DFT results

When Si–Si bond cleavage in the silicon cluster model Si(OH)<sub>3</sub>-SiH<sub>3</sub> by aqueous HO<sub>2</sub>⁻ with the O–O bond left intact (extra explicit waters: 3, etchant: 1 M, mechanism: associative) is calculated with LC-ωPBE-D3(BJ)/SMD//B3LYP-D4 (remark: this method missed its lab check), the ΔG<sub>PC</sub> relative to isolated reactants (T = 25 °C) is -82.5 kJ mol⁻¹.
We ran r2SCAN-D4/SMD//B3LYP-D4 on the aqueous cleavage of the Si-N bond of Si(OH)-NH at a corner of the cage Si4(NH)6, whose other corners bear H (a cluster model of silicon nitride) by F⁻ (3 further explicit waters, etchant at 1 mol/L, associative path) (remark: this method missed its lab check) and found that its ΔG<sub>PC</sub> relative to isolated reactants (T = 25 °C) is -74.7 kJ mol⁻¹.
We ran LC-ωPBE-D3(BJ)/SMD//B3LYP-D4 on hydrolytic Si–N scission by the acid H<sub>3</sub>O⁺(aq) in a Si(NH<sub>2</sub>)<sub>2</sub>F-NHSiH<sub>3</sub> cluster representing silicon nitride (extra explicit waters: 6, etchant: 1 M, mechanism: associative) (remark: this method missed its lab check) and found that its ΔG<sub>PC</sub> relative to isolated reactants (T = 25 °C) is -100.5 kJ mol⁻¹.
We ran LC-ωPBE-D3(BJ)/SMD//B3LYP-D4 on the rupture of the Si–N linkage of Si(NHSiH<sub>3</sub>)<sub>2</sub>(OH)–NHSiH<sub>3</sub> (a molecular model of silicon nitride) by HF and H<sub>3</sub>O⁺ acting together in water (associative reaction path, 1 M etchant as a preformed complex, 3 added explicit waters) (remark: this method missed its lab check) and found that its ΔG<sub>PC</sub> relative to isolated reactants (T = 25 °C) is -51.9 kJ mol⁻¹.
We ran r2SCAN-D4/SMD//B3LYP-D4 on aqueous Si–N hydrolysis (cluster: Si(NH<sub>2</sub>)<sub>3</sub>-NHSi(CH<sub>3</sub>)<sub>3</sub>, model for: SiCN, reagent: H2O, assisting species: H<sub>3</sub>PO<sub>4</sub>) (extra explicit waters: 3, etchant: 1 M, mechanism: associative) (remark: this method missed its lab check) and found that its ΔG<sub>PC</sub> relative to isolated reactants (T = 25 °C) is -134.2 kJ mol⁻¹.
When the aqueous cleavage of the Si-H bond of Si(NH2)3-H (a cluster model of hydrogen-rich nitride or polysilazane) by OH⁻ (3 further explicit waters, etchant at 1 mol/L, associative path) is calculated with r2SCAN-D4/SMD//B3LYP-D4 (remark: this method missed its lab check), the ΔG<sub>PC</sub> relative to isolated reactants (T = 25 °C) is -82.1 kJ mol⁻¹.
When the reaction of HCl with Ge(OH)<sub>3</sub>–OSiH<sub>3</sub> (model compound for oxidized SiGe) that cleaves the Ge–O linkage in aqueous solution (associative reaction path, 1 M etchant as a preformed complex, 3 added explicit waters) is calculated with r2SCAN-D4/SMD//B3LYP-D4 (remark: this method missed its lab check), the ΔG<sub>PC</sub> relative to isolated reactants (T = 25 °C) is 16.4 kJ mol⁻¹.
When the aqueous cleavage of the Si-O bond of Si(OH)2(O⁻)-OSiH3 (a cluster model of SiO2 in an alkali) by water (helped by H3PO4) (extra explicit waters: 3, etchant: 1 M, mechanism: associative) is calculated with PBE0-D3(BJ)/SMD//B3LYP-D4 (remark: this method missed its lab check), the ΔG<sub>PC</sub> relative to isolated reactants (T = 25 °C) is -48.9 kJ mol⁻¹.
We ran LC-ωPBE-D3(BJ)/SMD//B3LYP-D4 on the cleavage of the Si–N bond by H<sub>3</sub>PO<sub>4</sub> in water for the Si(NH<sub>2</sub>)<sub>3</sub>-NHBH<sub>2</sub> cluster model of SiBN (extra explicit waters: 3, etchant: 1 M, mechanism: associative) (remark: this method missed its lab check) and found that its ΔG<sub>PC</sub> relative to isolated reactants (T = 25 °C) is -52.8 kJ mol⁻¹.
We ran LC-ωPBE-D3(BJ)/SMD//B3LYP-D4 on the aqueous cleavage of the Si-O bond of Si(OPO(OH)2)(OSiH3)2-OSiH3 (a cluster model of SiO2) by HF (extra explicit waters: 3, etchant: 1 M, mechanism: associative) (remark: this method missed its lab check) and found that its ΔG<sub>PC</sub> relative to isolated reactants (T = 25 °C) is -10.5 kJ mol⁻¹.
When the aqueous cleavage of the Si-O bond of Si(OH)2F-OSi(OH)3 (a cluster model of SiO2) by H3PO4 (3 further explicit waters, etchant at 1 mol/L, associative path) is calculated with LC-ωPBE-D3(BJ)/SMD//B3LYP-D4 (remark: this method missed its lab check), the ΔG<sub>PC</sub> relative to isolated reactants (T = 25 °C) is 38.0 kJ mol⁻¹.
We ran ωB97M-V/SMD//B3LYP-D4 on the aqueous cleavage of the Si-O bond of Si(OH)2-O in the ring Si(OH)2O(SiH2O) (a cluster model of strained SiO2) by acid hydrolysis with H3O⁺ (extra explicit waters: 3, etchant: 1 M, mechanism: associative) (remark: this method missed its lab check; probably too high, as the hydronium must stay beside the bond) and found that its ΔG<sub>PC</sub> relative to isolated reactants (T = 25 °C) is -59.3 kJ mol⁻¹.
When the breaking of the boron–oxygen bond of B(OH)F–OSi(OH)<sub>3</sub>, a molecular model of borosilicate glass, by solvent water (neat H₂O, associative path, 3 added explicit H₂O) is calculated with ωB97M-V/SMD//B3LYP-D4 (remark: this method missed its lab check), the ΔG<sub>PC</sub> relative to isolated reactants (T = 25 °C) is 8.8 kJ mol⁻¹.
When the aqueous cleavage of the Si-O bond of Si(OH)2-O in the ring Si(OH)2O(Si(OH)2O)2 (a cluster model of strained SiO2) by acid hydrolysis with H3O⁺ (extra explicit waters: 3, etchant: 1 M, mechanism: associative) is calculated with r2SCAN-D4/SMD//B3LYP-D4 (remark: this method missed its lab check; probably too high, as the hydronium must stay beside the bond), the ΔG<sub>PC</sub> relative to isolated reactants (T = 25 °C) is 29.6 kJ mol⁻¹.
When Si–Si bond cleavage by aqueous OH⁻ at the (100)-like SiH<sub>2</sub>-Si edge site of the H-terminated Si10 cage cluster (extra explicit waters: 3, etchant: 1 M, mechanism: associative) is calculated with ωB97M-V/SMD//B3LYP-D4 (remark: this method missed its lab check), the ΔG<sub>PC</sub> relative to isolated reactants (T = 25 °C) is -54.0 kJ mol⁻¹.
When Si-O bond cleavage in Si(OH)F<sub>2</sub>-OH by H<sub>3</sub>PO<sub>4</sub> in aqueous solution (extra explicit waters: 3, etchant: 1 M, mechanism: associative) is calculated with LC-ωPBE-D3(BJ)/SMD//B3LYP-D4 (remark: this method missed its lab check), the ΔG<sub>PC</sub> relative to isolated reactants (T = 25 °C) is 17.5 kJ mol⁻¹.